DFT results

According to DFT-HSE06, Ni_Ga in hexagonal GaN (charge -1, spin 1, about C1 symmetry, nucleus: N with 3 Ga at 1.90 to 1.92 Å and 1 Ni at 2.01 Å, 2.01 Å from the atom with the most spin, the lower in isotropic coupling's size of 2 such) has a principal ¹⁴N hyperfine value (smallest in size) of 4.29 MHz, a principal ¹⁴N hyperfine value (middle in size) of 4.89 MHz, a principal ¹⁴N hyperfine value (largest in size) of 9.00 MHz and a core-polarization part of the isotropic ¹⁴N hyperfine coupling of -1.25 MHz.

According to DFT-HSE06, the Ge_Si–C_N center in β-Si3N4 in P6_3/m (charge 0, spin 1/2, on the N site with 3 Si at a mean 1.73 Å, about Cs symmetry, nucleus: N with 3 Si at 1.73 Å, 2.88 Å from the atom with the most spin, mean of 2 alike) has a principal ¹⁴N hyperfine value (smallest in size) of 1.47 MHz, a principal ¹⁴N hyperfine value (middle in size) of 1.51 MHz, a principal ¹⁴N hyperfine value (largest in size) of 3.98 MHz and a core-polarization part of the isotropic ¹⁴N hyperfine coupling of -0.61 MHz.

According to DFT-HSE06, O_N in wurtzite AlN (charge 0, spin 1/2, about Cs symmetry, nucleus: N with 4 Al at 1.87 to 1.89 Å, 1.89 Å from the atom with the most spin, mean of 4 alike) (remark: this charge is never the stable one) has a principal ¹⁴N hyperfine value (smallest in size) of 30.1 MHz, a principal ¹⁴N hyperfine value (middle in size) of 30.3 MHz, a principal ¹⁴N hyperfine value (largest in size) of 35.6 MHz and a core-polarization part of the isotropic ¹⁴N hyperfine coupling of -1.08 MHz.

At the DFT-HSE06 level, the Si_Hf–N_O center in monoclinic HfO2 in P2_1/c (charge 0, spin 1/2, on the O site with 4 Hf at a mean 2.20 Å, about C1 symmetry, nucleus: N with 1 Si at 1.77 Å and 3 Hf at 2.38 to 2.78 Å, part of the defect and with the most spin) (remark: this charge is never the stable one) shows a principal ¹⁴N hyperfine value (smallest in size) of -9.49 MHz, a principal ¹⁴N hyperfine value (middle in size) of -10.6 MHz, a principal ¹⁴N hyperfine value (largest in size) of 96.7 MHz and a core-polarization part of the isotropic ¹⁴N hyperfine coupling of -36.2 MHz.

At the DFT-HSE06 level, V_N in sinoite (Si2N2O) (charge +2, spin 1/2, about C1 symmetry, nucleus: N with 3 Si at 1.69 to 1.74 Å, 1.69 Å from the atom with the most spin) (remark: this charge is never the stable one) shows a principal ¹⁴N hyperfine value (smallest in size) of 9.59 MHz, a principal ¹⁴N hyperfine value (middle in size) of 9.74 MHz, a principal ¹⁴N hyperfine value (largest in size) of 18.6 MHz and a core-polarization part of the isotropic ¹⁴N hyperfine coupling of -2.57 MHz.

According to DFT-HSE06, the N_i–As_Si center in diamond cubic Si in Fd-3m (charge +1, spin 1/2, about C1 symmetry, nucleus: N with 3 Si at 1.74 to 1.79 Å, part of the defect, 1.74 Å from the atom with the most spin) (remark: this charge is never the stable one) has a principal ¹⁴N hyperfine value (smallest in size) of 6.23 MHz, a principal ¹⁴N hyperfine value (middle in size) of 6.38 MHz, a principal ¹⁴N hyperfine value (largest in size) of 9.70 MHz and a core-polarization part of the isotropic ¹⁴N hyperfine coupling of -0.68 MHz.

According to DFT-HSE06, the H_i–N_O center in tetragonal rutile SnO2 (charge +1, spin 1/2, about Cs symmetry, nucleus: N with 3 Sn at 2.10 to 2.13 Å, part of the defect and with the most spin) (remark: a lower, rearranged state exists) has a principal ¹⁴N hyperfine value (smallest in size) of -9.53 MHz, a principal ¹⁴N hyperfine value (middle in size) of -9.96 MHz, a principal ¹⁴N hyperfine value (largest in size) of 115 MHz and a core-polarization part of the isotropic ¹⁴N hyperfine coupling of -43.1 MHz.

At the DFT-HSE06 level, the N_O–N_O center in sapphire (Al2O3) (charge -1, spin 1/2, about C1 symmetry, nucleus: N with 4 Al at 1.87 to 1.99 Å, part of the defect and with the most spin) shows a principal ¹⁴N hyperfine value (smallest in size) of -9.17 MHz, a principal ¹⁴N hyperfine value (middle in size) of -9.37 MHz, a principal ¹⁴N hyperfine value (largest in size) of 83.2 MHz and a core-polarization part of the isotropic ¹⁴N hyperfine coupling of -30.3 MHz.

According to DFT-HSE06, the N_O–N_O center in cubic In2O3 (charge +3, spin 1/2, about C1 symmetry, nucleus: N with 1 N at 1.18 Å and 2 In at 2.34 to 2.45 Å, part of the defect, 1.18 Å from the atom with the most spin) has a principal ¹⁴N hyperfine value (smallest in size) of -15.5 MHz, a principal ¹⁴N hyperfine value (middle in size) of -16.4 MHz, a principal ¹⁴N hyperfine value (largest in size) of 53.4 MHz and a core-polarization part of the isotropic ¹⁴N hyperfine coupling of -22.1 MHz.

According to DFT-HSE06, V_B in cubic BN (charge -2, spin 1/2, about C3v symmetry, nucleus: N with 3 B at 1.47 to 1.48 Å, 2.77 Å from the atom with the most spin, mean of 3 alike) has a principal ¹⁴N hyperfine value (smallest in size) of 2.86 MHz, a principal ¹⁴N hyperfine value (middle in size) of 2.87 MHz, a principal ¹⁴N hyperfine value (largest in size) of 11.5 MHz and a core-polarization part of the isotropic ¹⁴N hyperfine coupling of -2.61 MHz.

At the DFT-HSE06 level, N_O in cubic Y2O3 in Ia-3 (charge +3, spin 1, about C1 symmetry, nucleus: N with 1 O at 1.26 Å and 3 Y at 2.45 to 2.72 Å, part of the defect and with the most spin) (remark: this charge is never the stable one) shows a principal ¹⁴N hyperfine value (smallest in size) of -15.8 MHz, a principal ¹⁴N hyperfine value (middle in size) of 38.1 MHz, a principal ¹⁴N hyperfine value (largest in size) of 39.8 MHz and a core-polarization part of the isotropic ¹⁴N hyperfine coupling of -34.8 MHz.